Calculated properties

interstitial O near the interface of amorphous Al2O3 on amorphous InGaZnO4 (5.0 Å into the amorphous Al2O3 from interface 2, bonded to 2 Al + 1 O at charge 0, bonded to 3 Al at charge -2) was studied in TASK (remark: one site in one model; a metastable level in HSE06; not converged with the cell's size; the same calculation in HSE06 missed its lab check), where its trap energy E_T − E_V for the 0/-1 transition, with respect to the a-InGaZnO4 valence band equals 1.01 eV and its trap energy E_T − E_V for the -1/-2 transition, with respect to the a-InGaZnO4 valence band equals 1.00 eV.